When the reaction Al(CH3)3Cl* + MoO2Cl* → Al(CH3)2Cl* + MoO2(CH3)Cl* on Mo(110) is calculated with RPBE//rev-vdW-DF2 (remark: this method puts whole depositions too far uphill; a pose with a barely broken bond is lower), the ΔEr (each adsorbed species calculated separately) is -0.37 eV.
We ran HSE06-D3(BJ)//r2SCAN+rVV10 on the reaction O-H* + HfCl4 → O-HfCl3* + HCl on amorphous HfO2 with 6.7 OH per nm² (1.19 nm² cell) (remark: not checked against measurements; one patch of a glass that a learned potential made) and found that its reaction energy from the separated reactants to the adsorbed products is -1.89 eV, its E(separated products) − E(separated reactants) is -1.65 eV and its energy cost of desorbing the volatile by-product is 0.24 eV.
We ran r2SCAN+rVV10//rev-vdW-DF2 on the reaction H2* → 2 H* on Ir(111) precovered with 15.5 Zn per nm² (1.03 nm² cell) (remark: not checked against measurements) and found that its ΔEr (each adsorbed species calculated separately) is 0.59 eV.
We ran rev-vdW-DF2//r2SCAN+rVV10 on the reaction [C5H4N]* + MoO2Cl2 → Cl* + [C5H4N]MoO2Cl* at a full inhibitor layer of pyridine (bound by pyridine → C5H4N* + ½ H2; 4.5 per nm²) on clean TiN (100) facet (slab cell with a surface area of 1.78 nm²) (remark: not checked against measurements) and found that its reaction energy from the separated reactants to the adsorbed products is 0.89 eV.
When the reaction Al-O + HCl → Al-Cl + H-O of one molecule with one Al-O bond in vitreous Al2O3 (bond selected as typical, Al–O distance 1.79 Å, first shell of 4 O for the attacked Al and 3 Al for the leaving O, Al–O–Al angles involving the bond 125°, 134°) is calculated with PBE0-D3(BJ) on r2SCAN+rVV10 geometries (remark: the same calculation in r2SCAN+rVV10 missed its lab check on reaction energies; a learned potential made the glass; other bonds change too; the search is unsure in glasses with a metal; the molecule falls apart with no barrier), the ΔE_rxn (vs. free molecule + empty glass, negative = favourable) is 1.89 eV.
When the reaction [C5H4N]* + Mo(CO)6 → [C5H4N]Mo(CO)5* + CO at a full inhibitor layer of pyridine (bound by pyridine → C5H4N* + ½ H2; 4.7 per nm²) on clean W(110) (slab cell with a surface area of 1.48 nm²) is calculated with optB88-vdW//r2SCAN+rVV10 (remark: not checked against measurements), the reaction energy from the separated reactants to the adsorbed products is 1.82 eV and the E(separated products) − E(separated reactants) is 1.98 eV.
When the reaction Si-O + NH3 → Si-NH2 + H-O of one molecule with one Si-O bond in glassy phosphosilicate network of composition Si32P4O74 with 0.125 P atoms per Si (a single typical 1.6 Å bond between the attacked Si (bound to 4 O) and the leaving O (bound to 2 Si, bond angle 161°)) is calculated with r2SCAN+rVV10 (remark: this method missed its lab check on reaction energies; the glass is a bond-switching model; other bonds change too; the attacked bond doesn't fully break), the ΔE_rxn (vs. free molecule + empty glass, negative = favourable) is 0.72 eV.
When the reaction Hthd → thd* + H* (by O-H scission; Hthd = 2,2,6,6-tetramethyl-3,5-heptanedione (enol)) on clean Ru(0001) (slab cell with a surface area of 1.57 nm²) is calculated with r2SCAN+rVV10 (remark: not checked against measurements), the reaction energy before product desorption, relative to the separated reactants, with the surface annealed is -3.04 eV.
When the elementary step RhCl(PF3)2* + Si* → Rh(PF3)2* + SiCl* on Rh(211) is calculated with optB88-vdW//rev-vdW-DF2 (remark: this method puts whole depositions too far uphill; a bond is so stretched that an adsorbate may be little more than its pieces), the ΔEr (each adsorbed species calculated separately) is -0.23 eV.
We ran r2SCAN+rVV10//rev-vdW-DF2 on the carbon-depositing step CH2C* → CH2* + C* on aluminum-terminated Al3Ti(110) (remark: not checked against measurements) and found that its ΔEr (each adsorbed species calculated separately) is 0.62 eV.
When the reaction NH3(g) → NH2* + H* (dissociative adsorption; NH2 goes to the Ga atom and H to the N atom) at two bonded surface atoms (bare Ga and bare N) on clean (10-10)-oriented GaN with a lone scandium atom in the closest of the like top-layer sites not bonded to the reaction site (lateral cell area of 1.32 nm²) is calculated with RPBE//r2SCAN+rVV10 (remark: not checked against measurements), the E(product) − E(separated reactants) is -2.15 eV.
We ran r2SCAN+rVV10//rev-vdW-DF2 on RhH(PF3)2* → RhH(PF3)* + PF3* on Al/Rh-terminated RhAl(110) (remark: this method puts whole depositions too far uphill) and found that its ΔEr (each adsorbed species calculated separately) is -0.53 eV.
We ran optB88-vdW//rev-vdW-DF2 on dissociation of adsorbed SiBr4 into SiBr3* and Br* on Si-terminated t-MoSi2(112) (tetragonal) (remark: not checked against measurements) and found that its ΔEr (each adsorbed species calculated separately) is -1.63 eV.
We ran optB88-vdW//rev-vdW-DF2 on the surface reaction H2* + Cl* → HCl* + H* on the Si-terminated NiSi2(111) surface (remark: not checked against measurements) and found that its ΔEr (each adsorbed species calculated separately) is 0.90 eV.
We ran HSE06-D3(BJ)//r2SCAN+rVV10 on the reaction H(g) + H* → H2(g) (abstraction by a radical) at a surface Ge atom on H/Ge(001)-(2×1) (lateral cell area of 2.56 nm²) (remark: not checked against measurements) and found that its E(separated products) − E(separated reactants) is -1.40 eV, its pre-desorption reaction energy, from separated reactants to adsorbed products is -1.44 eV and its energy needed to release the adsorbed product into the gas phase is 0.05 eV.
When release of N,N'-dimethylacetamidinate from adsorbed Al(Me-amd)(CH3) as Me-amd*, leaving Al(CH3)*, on Al/Sc-terminated Al3Sc(111) (Me-amd: N,N'-dimethylacetamidinate) is calculated with RPBE//rev-vdW-DF2 (remark: this method puts whole depositions too far uphill), the ΔEr (each adsorbed species calculated separately) is 0.41 eV.
When the reaction HBr* + O* → OH* + Br* on Mo/N-terminated β-Mo2N(001) is calculated with optB88-vdW//rev-vdW-DF2 (remark: not checked against measurements), the ΔEr (each adsorbed species calculated separately) is -1.83 eV.
When the reaction O-H* + (O)2MoCl3* → (O)3MoCl2* + HCl (later ligand exchange; following O-H* + MoCl5 → O-MoCl4* + HCl and then O-H* + O-MoCl4* → (O)2MoCl3* + HCl; the grafted Mo is bonded to two O of the surface) on OH-covered a-SiO2 with 4.1 OH nm⁻² (lateral cell area of 1.45 nm²) is calculated with HSE06-D3(BJ)//r2SCAN+rVV10 (remark: not checked against measurements; one patch of a glass that a learned potential made), the reaction energy ΔEr to the isolated products is 1.05 eV, the ΔEr to the adsorbed product state, prior to desorption is 0.95 eV and the energy needed to release the adsorbed product into the gas phase is 0.10 eV.
We ran r2SCAN+rVV10//rev-vdW-DF2 on *CH2OH → *CHOH + *H on CoSi2(111) (Si-terminated) (remark: not checked against measurements) and found that its ΔEr (each adsorbed species calculated separately) is -0.07 eV.
When the reaction Ta(NH3)F3* → Ta(NH3)F2* + F* on N-terminated ε-TaN(10-11) is calculated with RPBE//rev-vdW-DF2 (remark: this method puts whole depositions too far uphill), the ΔEr (each adsorbed species calculated separately) is -0.81 eV.
We ran RPBE//rev-vdW-DF2 on the reaction Ti(N(CH3)2)2* → Ti(N(CH3)2)* + N(CH3)2* on Si-terminated TiSi(210) (axes b < c < a) (remark: this method puts whole depositions too far uphill) and found that its ΔEr (each adsorbed species calculated separately) is 0.95 eV.
We ran ωB97M-V//r2SCAN+rVV10 on the reaction Mg(C5H5)2(g) → MgC5H5* + C5H5* (dissociative adsorption; MgC5H5 goes to the N atom and C5H5 to the Ga atom) at two top atoms that surface each other across a trough (bare Ga and bare N) on bare GaN(10-10) (lateral cell area of 1.32 nm²) (remark: not checked against measurements) and found that its E(product) − E(separated reactants) is -2.56 eV.
We ran HSE06-D3(BJ)//r2SCAN+rVV10 on the reaction C4H12NOSi* + H* → C4H13NOSi at a full inhibitor layer of bis(dimethylamino)dimethylsilane (bound by SiMe2(NMe2)2 + H* → SiC4H12N* + C2H7N; 2.0 per nm²) on amorphous TiO2 with 4.1 OH per nm² (1.46 nm² cell) (remark: r2SCAN+rVV10 missed its lab check on layers' densities and losses; one patch of a glass that a learned potential made) and found that its reaction energy with products adsorbed is 0.06 eV, its ΔE_rxn (separated products) is 1.62 eV and its energy cost of desorbing the volatile by-product is 1.56 eV.
We ran HSE06-D3(BJ)//r2SCAN+rVV10 on the etch step (*Si)SiF3 + HCl(g) → *SiH + SiClF3(g) (HCl breaking the last Si-Si back bond; once the site has reacted with 2 HF) on Si(100)-(2×1) surface with every surface dimer terminated by one H per atom (A = 1.18 nm² per surface cell) (remark: not checked against measurements; other bonds change too; the product probably lies well above its usual form) and found that its energy of reaction between the separated reactants and the separated products is 0.10 eV.
We ran RPBE//rev-vdW-DF2 on the reaction CHC* → CH* + C* on Pt(111) (remark: not checked against measurements) and found that its ΔEr (each adsorbed species calculated separately) is -0.84 eV.
When the decomposition of surface-bound CH3NHCH2CH2 to surface-bound CH3NHCH2CH and hydrogen adatom on Ni(111) is calculated with rev-vdW-DF2 (remark: not checked against measurements), the ΔEr (each adsorbed species calculated separately) is -0.17 eV.
We ran optB88-vdW//r2SCAN+rVV10 on the reaction CF3C2H4SH → C3H4F3S* + H* (by C-H scission) on clean Cu(111) (slab cell with a surface area of 0.88 nm²) (remark: not checked against measurements) and found that its reaction energy before product desorption, relative to the separated reactants, with the surface annealed is -0.04 eV.
When the reaction chain-C6* → 2 CCC* on Al-terminated γ-TiAl(110) (chain-C6: a chain of bare carbon atoms) is calculated with optB88-vdW//rev-vdW-DF2 (remark: not checked against measurements), the ΔEr (each adsorbed species calculated separately) is -0.48 eV.
We ran optB88-vdW//rev-vdW-DF2 on the reaction SiFI2* → SiFI* + I* on Si-terminated tetragonal WSi2(112) (remark: not checked against measurements; the surface itself rearranges) and found that its ΔEr (each adsorbed species calculated separately) is -0.41 eV.